Calculated properties

crystal & system & method & remark & ⟨φ⟩_5 − ⟨φ⟩_4 (layer averages of the electrostatic potential at the atoms, numbered from the lowest layer) [mV] & interlayer electron transfer from layer 4 up to layer 5 [×10¹² cm⁻²] \\
\hline
a 5-layer stack of WS2 in AbA CaC AbA CaC AbA stacking & sites lettered from the bottom, anions in capitals & r2SCAN+rVV10 & not checked against measurements & -60.4 & 1.73 \\